{"compound": "(100)-oriented orthorhombic Ga₃NPAs surface", "space_group": "Imm2, orthorhombic", "system": "5.5-Å-thick slab", "method": "DFT (r2SCAN)", "specific surface energy [J/m^2]": 0.9}
{"compound": "(112̄0)-oriented rhombohedral GaTi₆C surface", "space_group": "R3̄, rhombohedral", "system": "11.6-Å-thick slab", "method": "DFT (LDA)", "remark": "doubtful: it includes the strain energy of another functional's geometry", "specific surface energy [J/m^2]": 2.3}
{"compound": "(010)-oriented orthorhombic PdPtSi₂ surface", "space_group": "Pmc2₁, orthorhombic", "system": "12.0-Å-thick slab", "method": "DFT (LDA)", "remark": "doubtful: it includes the strain energy of another functional's geometry", "specific surface energy [J/m^2]": 2.5}
{"compound": "(110)-oriented orthorhombic WVTaSi₆ surface", "space_group": "Fmm2, orthorhombic", "system": "7.9-Å-thick slab", "method": "DFT (PBEsol)", "specific surface energy [J/m^2]": 2.7}
{"compound": "Ta2Pd", "space_group": "P4/nmm", "system": "(100) surface, 8.2 Å film", "method": "DFT (PBEsol)", "specific surface energy [J/m^2]": 2.8}
{"compound": "(001)-oriented monoclinic Al₂GaInO₆ surface", "space_group": "C2/c, monoclinic", "system": "10.4-Å-thick slab", "method": "DFT (r2SCAN)", "specific surface energy [J/m^2]": 1.2}
{"compound": "(112̄0)-oriented rhombohedral CuCoO₃ surface", "space_group": "R3̄, rhombohedral", "system": "7.2-Å-thick slab", "method": "hybrid DFT (HSE06)", "remark": "doubtful: it includes the strain energy of another functional's geometry", "specific surface energy [J/m^2]": -0.2}
{"compound": "(010)-oriented monoclinic Bi₂Rh₂Sr surface", "space_group": "P2₁/m, monoclinic", "system": "9.5-Å-thick slab", "method": "TM", "remark": "doubtful: it includes the strain energy of another functional's geometry", "specific surface energy [J/m^2]": 0.9}
{"compound": "(001)-oriented monoclinic Mo₄W₂TaTi₂ surface", "space_group": "C2/m, monoclinic", "system": "20.1-Å-thick slab", "method": "WC", "remark": "doubtful: it includes the strain energy of another functional's geometry", "specific surface energy [J/m^2]": 2.9}
{"compound": "(100)-oriented tetragonal AlIn₄As₅ surface", "space_group": "I4̄, tetragonal", "system": "19.0-Å-thick slab", "method": "DFT (r2SCAN)", "specific surface energy [J/m^2]": 0.9}
{"compound": "(010)-oriented monoclinic gadolinium tantalate surface", "space_group": "P2/c, monoclinic", "system": "16.4-Å-thick slab", "method": "DFT (r2SCAN)", "remark": "doubtful: it includes the strain energy of another functional's geometry", "specific surface energy [J/m^2]": 0.8}
{"compound": "Sr2PtZn", "space_group": "Amm2", "system": "(010) surface, 6.7 Å film", "method": "DFT (PBEsol)", "specific surface energy [J/m^2]": 0.7}
{"compound": "(001)-oriented cubic TaSi surface", "space_group": "P2₁3, cubic", "system": "10.0-Å-thick slab", "method": "BEEF-vdW", "specific surface energy [J/m^2]": 2.4}
{"compound": "PbAl2ZrO6", "space_group": "P-3m1", "system": "(11-20) surface, 5.2 Å film", "method": "HISS+SOC", "remark": "doubtful: it includes the strain energy of another functional's geometry", "specific surface energy [J/m^2]": 0.6}
{"compound": "IrPdSi2", "space_group": "Pmc21", "system": "(010) surface, 18.2 Å film", "method": "DFT (PBEsol)", "specific surface energy [J/m^2]": 2.1}
{"compound": "(110)-oriented monoclinic Sc₂NO surface", "space_group": "C2/c, monoclinic", "system": "9.5-Å-thick slab", "method": "BEEF-vdW", "remark": "doubtful: it includes the strain energy of another functional's geometry", "specific surface energy [J/m^2]": 1.7}
{"compound": "Mn5Ir", "space_group": "P-62m", "system": "(10-10) surface, 15.1 Å film", "method": "DFT (r2SCAN)", "remark": "doubtful: it includes the strain energy of another functional's geometry", "specific surface energy [J/m^2]": 3.3}
{"compound": "(311)-oriented cubic Sn₂Ir surface", "space_group": "Fm3̄m, cubic", "system": "5.7-Å-thick slab", "method": "r2SCAN+SOC", "specific surface energy [J/m^2]": 1.2}
{"compound": "(100)-oriented tetragonal ZnCdMg₂O₄ surface", "space_group": "I4̄2m, tetragonal", "system": "9.4-Å-thick slab", "method": "vdW-DF2", "remark": "doubtful: it includes the strain energy of another functional's geometry", "specific surface energy [J/m^2]": 2.3}
{"compound": "(100)-oriented orthorhombic BiCuSF₂ surface", "space_group": "Cmcm, orthorhombic", "system": "7.7-Å-thick slab", "method": "DFT (r2SCAN)", "specific surface energy [J/m^2]": 0.3}
{"compound": "(110)-oriented tetragonal PtRh₂V₃ surface", "space_group": "P4/mmm, tetragonal", "system": "5.7-Å-thick slab", "method": "DFT (r2SCAN)", "specific surface energy [J/m^2]": 2.8}
{"compound": "(112̄0)-oriented rhombohedral Zn₄S₃Te surface", "space_group": "R3m, rhombohedral", "system": "7.8-Å-thick slab", "method": "DFT (r2SCAN)", "specific surface energy [J/m^2]": 0.3}
{"compound": "(100)-oriented tetragonal PdLaSb₂ surface", "space_group": "P4/nmm, tetragonal", "system": "4.5-Å-thick slab", "method": "optB88-vdW", "remark": "doubtful: it includes the strain energy of another functional's geometry", "specific surface energy [J/m^2]": 0.8}
{"compound": "Ti2Rh", "space_group": "I4/mmm", "system": "(110) surface, 4.3 Å film", "method": "DFT (r2SCAN)", "specific surface energy [J/m^2]": 2.2}
{"compound": "(010)-oriented monoclinic HgCu₂SiSSe₃ surface", "space_group": "Cm, monoclinic", "system": "8.0-Å-thick slab", "method": "hybrid DFT (HSE06)", "specific surface energy [J/m^2]": 0.4}
{"compound": "(100)-oriented tetragonal NiPtRhW surface", "space_group": "I4̄m2, tetragonal", "system": "3.8-Å-thick slab", "method": "hybrid DFT (HSE06)", "remark": "doubtful: it includes the strain energy of another functional's geometry", "specific surface energy [J/m^2]": 2.7}
{"compound": "(100)-oriented orthorhombic Mo₃Ti surface", "space_group": "Cmmm, orthorhombic", "system": "9.4-Å-thick slab", "method": "DFT (LDA)", "remark": "doubtful: it includes the strain energy of another functional's geometry", "specific surface energy [J/m^2]": 3.5}
{"compound": "(101)-oriented tetragonal PtMg₂ surface", "space_group": "I4/mcm, tetragonal", "system": "18.9-Å-thick slab", "method": "DFT (r2SCAN)", "specific surface energy [J/m^2]": 1.2}
{"compound": "(100)-oriented orthorhombic TaLa₂N₃O surface", "space_group": "Immm, orthorhombic", "system": "9.9-Å-thick slab", "method": "DFT (LDA)", "remark": "doubtful: it includes the strain energy of another functional's geometry", "specific surface energy [J/m^2]": 1.5}
{"compound": "(110)-oriented tetragonal InLa₃Mg₂ surface", "space_group": "P4/mmm, tetragonal", "system": "8.3-Å-thick slab", "method": "r2SCAN+rVV10", "specific surface energy [J/m^2]": 0.9}
{"compound": "(100)-oriented tetragonal In₄SbSe₃ surface", "space_group": "I4/mmm, tetragonal", "system": "11.8-Å-thick slab", "method": "DFT (PBEsol)", "specific surface energy [J/m^2]": 0.3}
{"compound": "(100)-oriented orthorhombic dititanium carbide surface", "space_group": "Pnma, orthorhombic", "system": "19.8-Å-thick slab", "method": "SevenNet-l3i5 (machine-learned potential)", "specific surface energy [J/m^2]": 2.2}